DFT results

We ran PBEsol on a single Ru adatom at a square-microfaceted A step of Ru(0001) whose edge has Al in every third site (remark: the same calculation in r2SCAN+rVV10 missed its lab check on barriers; the added element's arrangement is assumed) and found that its upper-terrace diffusion barrier (hopping) is 0.795 eV, its activation energy for adatom hopping along the foot of the step is 1.563 eV, its step-descent barrier by hopping, from the upper step edge is 1.068 eV, its additional step-edge barrier for hopping down, taken as descent saddle energy minus terrace saddle energy is 0.489 eV, its exchange barrier for interlayer transport down the step, measured from the upper-edge site is 0.496 eV and its Ehrlich–Schwöbel barrier via atomic exchange (saddle-point energy at the step minus that on the terrace) is -0.083 eV. We ran r²SCAN+rVV10 on an unsupported 5-cation-layer Hf$_{0.5}$Zr$_{0.5}$O$_2$ (111) slab cleaved from the monoclinic P21/c phase (Hf and Zr in alternate planes, with 4 HF taken up on each face per 49 Å² cell) (remark: not checked against measurements; sensitive to the arrangement of H) and found that its cation Bader charge averaged over cation layer 1 (layer 1 at the face with the higher vacuum level) is 2.70 e, its cation Bader charge averaged over cation layer 2 (layer 1 at the face with the higher vacuum level) is 2.66 e, its cation Bader charge averaged over cation layer 3 (layer 1 at the face with the higher vacuum level) is 2.67 e, its cation Bader charge averaged over cation layer 4 (layer 1 at the face with the higher vacuum level) is 2.66 e and its cation Bader charge averaged over cation layer 5 (layer 1 at the face with the higher vacuum level) is 2.71 e. When an ordered monolayer of the carboxylic acid C13H23F3O2 (R-COOH → RCOO* + H*, R = 12,12,12-trifluorododecyl, H* on a surface anion) on clean Cu$_2$O(111) (3.23 molecules per nm², 1 per cell) is calculated with rev-vdW-DF2 (remark: this kind of calculation missed its lab check; such changes were mostly too negative; a non-stoichiometric surface may be more stable; protons moved, so the layer isn't quite the equation's product; includes a rearrangement of the surface), the work function shift relative to the uncoated surface, from the vacuum potential step in the absence of band bending is -0.53 eV. When gaseous Zn(N(CH3)2)(C2H5) is calculated with PBE0-D3(BJ), the Zn–C(ligand) bond length at the Zn centre is 1.923 Å, the Zn–N(ligand) bond length at the Zn centre is 1.807 Å, the net atomic charge of the central Zn (IAO analysis) is 1.23 e and the QTAIM charge on the central Zn atom is 0.91 e. When the B$_{Si}$–Cu$_{i}$ pair in quartz (SiO$_2$) (P3$_2$21, No. 154) (charge +1, spin 1/2, about C1 symmetry, nucleus: O with 1 B at 1.59 Å, 1 Si at 1.65 Å and 1 Cu at 1.84 Å, 1.84 Å from the atom with the most spin) is calculated with HSE06, the ¹⁷O HFC principal value A$_{ii}$ (lowest in magnitude) is -17.6 MHz, the principal component of A(¹⁷O) with the second-largest magnitude is -17.6 MHz, the largest-magnitude principal value of the ¹⁷O hyperfine tensor is -65.9 MHz and the A$_{iso}$^core(¹⁷O) is 12.1 MHz. When SiH2Cl2 adsorbed on OH-terminated amorphous Al$_2$O$_3$ (7.2 OH nm⁻²) (1.11 nm² cell) is calculated with transition-state theory on rev-vdW-DF2//r²SCAN+rVV10 (remark: not checked against measurements; includes a surface proton's move; one patch of a glass that a learned potential made; the slab has a lower form), the Arrhenius activation energy for molecular desorption (250 °C) is 0.79 eV, the log10 of the molecular desorption rate constant in s⁻¹ at 150 °C is 8.0, the log10 of the molecular desorption rate constant in s⁻¹ at 250 °C is 9.8, the log10 of the molecular desorption rate constant in s⁻¹ at 350 °C is 11.1 and the log10 of the molecular desorption rate constant in s⁻¹ at 450 °C is 11.9. We ran detailed balance with unit sticking on RPBE//rev-vdW-DF2 on AlH(CH$_3$)Cl adsorbed on the Al/Ni termination of NiAl(110) (remark: the same calculation in rev-vdW-DF2 missed its lab check on binding energies) and found that its log10 of the thermal desorption rate constant k$_{des}$ in s⁻¹ at 200 °C is 5.4, its log10 of the thermal desorption rate constant k$_{des}$ in s⁻¹ at 300 °C is 7.4 and its log10 of the thermal desorption rate constant k$_{des}$ in s⁻¹ at 400 °C is 8.8. When the V$_{Si}$ defect in MnP-type NiSi (Pnma, No. 62) is calculated with PBEsol (remark: not checked against measurements), the Ω$_{rel}$ is -4.4 Å^3, the dE_f/dε for biaxial strain in the (001) plane, tension positive is 136 meV/% and the strain coefficient of the formation energy for uniaxial stress along [100], tension positive is 2 meV/%. We ran PBE0-D3(BJ)//ωB97X-D3(BJ) on gaseous RuH2Cl (name: chlorodihydridoruthenium) (remark: not checked against measurements) and found that its vertical detachment energy (VDE) of the anion is 2.33 eV. We ran harmonic transition-state theory on optB88-vdW//rev-vdW-DF2 on CH$_3$NH$_2$(a) → CH$_2$NH$_2$(a) + H(a) on CoAl(110)-Al/Co (remark: the same calculation in rev-vdW-DF2 missed its lab check on barriers) and found that its log10 of the forward rate constant in s⁻¹ at 200 °C is 4.6, its log10 of the forward rate constant in s⁻¹ at 300 °C is 6.0, its log10 of the forward rate constant in s⁻¹ at 400 °C is 7.0, its log10 of the reverse reaction rate per site in s⁻¹ at unit coverages and 300 °C is 4.5 and its log10 of the reactive uptake coefficient per gas-surface collision at T = 300 °C is -2.0. We ran r²SCAN+rVV10 on the 180° polarization domain wall on (10$\bar{1}$0) in wurtzite-structure Ga$_{0.870}$Sc$_{0.130}$N (the zigzag inversion boundary IDB*, one random arrangement of 216 sites) and found that its single-domain lattice parameter a is 3.221 Å and its unit-cell parameter c in the single-domain state is 5.196 Å. We ran r²SCAN-D4//ωB97X-D3(BJ) on gaseous CoH2 (name: cobalt dihydride) (remark: not checked against measurements; lacks the spin-orbit correction) and found that its vertical IE is 9.84 eV. We ran ωB97M(2)//PBE0-D3(BJ) on the gas-phase reaction Ir(C5Me5)(CO)2 + NH3 → Ir(NH2)(CO)2 + C5Me5H (remark: not checked against measurements; the saddle lies below the separated products; the barrier from the reactants' complex may be much higher) and found that its apparent enthalpy barrier of the single step at 298 K, relative to infinitely separated reactants is 149.3 kJ mol⁻¹. We ran r2SCAN on H_i close to the Si(110)–SiO$_2$ boundary (0.0 Å into the Si from interface 2, bonded to 1 O at charge +1, bonded to 1 Si at charge -1) (remark: one site in one model; a metastable level in HSE06; its depth differs with its charge; the same calculation in HSE06 missed its lab check) and found that its thermodynamic charge-state transition energy (+1/0) from the top of the silicon valence band is 0.69 eV. When the gas-phase reaction HfI4 + Si(NH2)(OSiH3)3 → Hf(NHSi(OSiH3)3)I3 + HI (second reactant: a molecular model of an amino group on oxide; surface modeled: silicon oxynitride) is calculated with PW6B95-D3(BJ)//ωB97X-D3(BJ) (remark: not checked against measurements; the saddle lies below the separated products; another of the model's groups binds in the highest saddle, which may lie too low), the enthalpy of the singlet transition state relative to the separated reactants at 298 K is -0.5 kJ mol⁻¹. When [001](100) slip in CuBe (Pm$\bar{3}$m, No. 221) is calculated with r2SCAN (remark: not checked against measurements), the unstable SFE with out-of-plane relaxation only is 1802 mJ/m², the u$_{max}$/u$_{slip}$ on the γ-line, with relaxation only perpendicular to the slip plane is 0.5 and the τ$_{max}$ (relaxed only along the normal) is 21.07 GPa. When the gas-phase dissociative electron attachment e⁻ + PHMe → PH⁻ + CH3 is calculated with PBE0-D3(BJ)//ωB97X-D3(BJ) (remark: not checked against measurements), the thermodynamic energy threshold E$_{thr}$ at 0 K is 1.91 eV. When the gas-phase reaction Cu(hfac)(vtms) → Cu(vtms) + hfac (hfac: hexafluoroacetylacetonate, vtms: vinyltrimethylsilane, SiC5H12) is calculated with ωB97M-V//PBE0-D3(BJ) (remark: not checked against measurements), the ΔH$_{rxn}$ at 298 K is 499.0 kJ mol⁻¹. We ran PBE0-D3(BJ) on r²SCAN+rVV10 geometries on the reaction Hf-O + H2 → Hf-H + H-O of one molecule with one Hf-O bond in a-HfO$_2$ (at one 2.2 Å bond picked as typical, with the attacked Hf bonded to 8 O, and the leaving O to 3 Hf at angles of 103° and 144° to the bond) (remark: the same calculation in r2SCAN+rVV10 missed its lab check on reaction energies; a learned potential made the glass; other bonds change too; the search is unsure in glasses with a metal; the attacked bond doesn't fully break) and found that its Δ$_r$E relative to the infinitely separated molecule and glass, negative if exoergic is 1.88 eV. When La on In's site in bixbyite In2O3 (Ia-3) (C2-symmetric In site, neutral, 1e20 defects/cm³) is calculated with r²SCAN + T-matrix and Boltzmann transport (remark: this method missed its lab check), the average inverse phonon lifetime due to defects at 0.5 THz is 0.023 ns⁻¹, the average inverse phonon lifetime due to defects at 1 THz is 0.42 ns⁻¹, the average inverse phonon lifetime due to defects at 1.5 THz is 3.7 ns⁻¹, the average inverse phonon lifetime due to defects at 2 THz is 36 ns⁻¹, the average inverse phonon lifetime due to defects at 3 THz is 50 ns⁻¹ and the average inverse phonon lifetime due to defects at 4 THz is 35 ns⁻¹. We ran r²SCAN+rVV10 on a 2-atom Ti cluster on monolayer 1T-HfS2 (lowest form found, unreacted with the surface) (remark: this method missed its lab check) and found that its cluster binding energy per atom vs. separated adatoms on the surface (positive = bound) is -0.15 eV, its ΔE for detaching one adatom to infinite separation on the surface is -0.30 eV, its energy per metal atom referenced to the bulk phase of the metal is 0.88 eV and its per-atom atomisation energy of the adsorbed cluster into gas-phase atoms, leaving the clean slab is 4.00 eV. We ran ωB97X-D3(BJ) on gaseous Ta(tBu)Cl4⁻ (doublet, anion of: (tert-butyl)tetrachlorotantalum) and found that its ∠(Cl–Ta–Cl)_max is 171 °. We ran RPBE + transition-state theory with a kT/h prefactor on a dangling bond on an N atom bonded to two Si, near the Si$_2$N$_2$O–Si(001) interface (0.9 Å into the amorphous Si2N2O from interface 1, total charge 0, reaction: N-H → bare N + H in a nearby bond) (remark: one path at one site in one model; the bonds that change differ from those named; not checked against measurements) and found that its log10 of the zero-point-energy-corrected forward reaction frequency in Hz (s⁻¹) at 125 °C is -14.3, its log10 of the zero-point-energy-corrected forward reaction frequency in Hz (s⁻¹) at 400 °C is -3.0, its log10 of the ZPE-corrected reverse rate constant in s⁻¹ at 125 °C is -8.4 and its log10 of the ZPE-corrected reverse rate constant in s⁻¹ at 400 °C is 0.6. We ran PBEsol on oxygen-doped wurtzite Al$_{0.75}$Sc$_{0.25}$N (6.25% of the anion sites) with 2.08% compensating cation vacancies ((0001) film at 0% biaxial strain, one quasi-random Al35Sc12N45O3 cell, single domain) (remark: the same calculation in r2SCAN+rVV10 missed its lab check) and found that its d$_{33}$,eff of a clamped film along the film normal is 9.46 pm/V.